Simulation summary

* LiScNiSi (F4̄3m): rev-vdW-DF2 heat of formation -0.66 eV per atom
* Pd₂Ge (I4/mmm): r2SCAN+SOC heat of formation -0.44 eV per atom
* CuAl4Si (I41/amd): mBEEF (remark: doubtful: it includes the strain energy of another functional's geometry) heat of formation -0.04 eV per atom
* Ta3C2 (P4/mbm): PBEsol heat of formation -0.22 eV per atom
* Hf3Ti3Mo2WCu3 (Imm2): SOGGA heat of formation -0.05 eV per atom
* Sr₄SeS₃ (Cmmm): HSE06 heat of formation -2.31 eV per atom
* Hg2SnGeAs4 (I-4): MS-B86bl heat of formation -0.02 eV per atom
* K₂PtC₂ (P3̄m1): rMS-RPBEl heat of formation -0.08 eV per atom
* CsKZrF₆ (P312): WC (remark: doubtful: it includes the strain energy of another functional's geometry) heat of formation -3.41 eV per atom
* HfOsIrAl (F4̄3m): PET-OMAD-S (machine-learned potential) heat of formation -0.77 eV per atom
* Y₂GaSi₂ (Immm): LDA heat of formation -0.79 eV per atom
* ScAuO₂ (R3̄m): PBEsol heat of formation -2.27 eV per atom
* TiSn₃S₈ (P2/m): LDA (remark: doubtful: it includes the strain energy of another functional's geometry) heat of formation -0.68 eV per atom
* Y₂ScInN₄ (Pmmm): vdW-DF3-opt1 (remark: doubtful: it includes the strain energy of another functional's geometry) heat of formation -1.48 eV per atom
* ScNbCo₄ (F4̄3m): vdW-DF-cx heat of formation -0.27 eV per atom
* LaIr5Al2 (I4/mmm): LDA (remark: doubtful: it includes the strain energy of another functional's geometry) heat of formation -0.53 eV per atom
* Te₄As₃PI₄ (P3m1): r2SCAN+D3(BJ) heat of formation -0.19 eV per atom
* PtRhCuAl₃ (Pmm2): r2SCAN+SOC heat of formation -0.43 eV per atom
* TaCu (P4/nmm): r2SCAN heat of formation 0.15 eV per atom
* CsRbLi₂Br₃Cl (Amm2): WC (remark: doubtful: it includes the strain energy of another functional's geometry) heat of formation -1.80 eV per atom
* TaNb₂W₂Mo (Cmmm): PET-OMAD-S (machine-learned potential) heat of formation -0.04 eV per atom
* Cd₃Se₂Te (Imm2): PBEsol heat of formation -0.50 eV per atom
* TaTiC₂ (Pmmn): PBEsol heat of formation -0.86 eV per atom
* Ti3RhCo2 (P4/mmm): r2SCAN (remark: doubtful) heat of formation -0.56 eV per atom